Simulation summary

With rev-vdW-DF2, we obtain for the reaction Ti(NH)Cl* → TiNCl* + H* on N/Ti-terminated TiN(100) (remark: this method missed its lab check; the barrier may be too low, as DFT didn't follow the whole path; the top lies below the separated reactants or products) an activation energy (E_a) relative to the adsorbed reactant state of 0.96 eV.
Calculations on the reaction CH4* → CH3* + H* on Si-terminated HfSi(210) (axes b < c < a) with rev-vdW-DF2 (remark: this method missed its lab check) yield an activation energy (E_a) relative to the adsorbed reactant state of 1.11 eV and a transition-state energy referenced to the vapour-phase reactant of 0.81 eV.
Calculations on *CH3NC(CH3)NCH2 → *CH3NC(CH3)NCH + *H over Rh(111) with rev-vdW-DF2 (remark: this method missed its lab check) yield an activation energy (E_a) relative to the adsorbed reactant state of 0.63 eV and a transition-state energy referenced to the vapour-phase reactant of -2.42 eV.
With rev-vdW-DF2, we obtain for the reaction Mo(N(CH3)2)3(NH2)* → Mo(HN(CH3)2)(N(CH3)2)2(NH)* on Mo/N-terminated β-Mo2N(001) (remark: this method missed its lab check) an activation energy (E_a) relative to the adsorbed reactant state of 1.46 eV.
With RPBE//rev-vdW-DF2, we obtain for the reaction PF* → F* + P* on Si-terminated Mo3Si(110) an activation energy (E_a) relative to the adsorbed reactant state of 0.03 eV.
Calculations on *CHC → *C2 + *H over Co(0001) with optB88-vdW//rev-vdW-DF2 (remark: the same calculation in rev-vdW-DF2 missed its lab check) yield an activation energy (E_a) relative to the adsorbed reactant state of 1.25 eV.
With r2SCAN+rVV10//rev-vdW-DF2, we obtain for the CH3C(O)CHC(CH2)O* → CH3C(O)CHCCH2* + O* step on the Si-terminated PtSi(011) slab (axes b < a < c) (remark: the same calculation in rev-vdW-DF2 missed its lab check) an activation energy (E_a) relative to the adsorbed reactant state of 1.38 eV.
With r2SCAN+rVV10//rev-vdW-DF2, we obtain for the elementary step CNH2* + * → NH2* + C* on Ru(10-11) (remark: the same calculation in rev-vdW-DF2 missed its lab check) an activation energy (E_a) relative to the adsorbed reactant state of 1.18 eV.
Calculations on *CoCl2 → *CoCl + *Cl on CoSi2(111) (Si-terminated) with RPBE//rev-vdW-DF2 yield an activation energy (E_a) relative to the adsorbed reactant state of 0.31 eV and a transition-state energy referenced to the vapour-phase reactant of -2.06 eV.
With optB88-vdW//rev-vdW-DF2, we obtain for CO* ⟶ C* + O* on NiSi2(111) with Si termination (remark: the same calculation in rev-vdW-DF2 missed its lab check) an activation energy (E_a) relative to the adsorbed reactant state of 1.42 eV and a transition-state energy referenced to the vapour-phase reactant of 1.16 eV.
Calculations on the reaction BCl3* → BCl2* + Cl* on Mo(111) with optB88-vdW//rev-vdW-DF2 (remark: the same calculation in rev-vdW-DF2 missed its lab check) yield an activation energy (E_a) relative to the adsorbed reactant state of 0.04 eV and a transition-state energy referenced to the vapour-phase reactant of -2.58 eV.
With RPBE//rev-vdW-DF2, we obtain for the reaction Hf(NH3)Cl4* → Hf(NH2)Cl4* + H* on Hf/N-terminated HfN(100) (remark: the program warned about an electronic state; a much lower path may exist) an activation energy (E_a) relative to the adsorbed reactant state of 1.72 eV.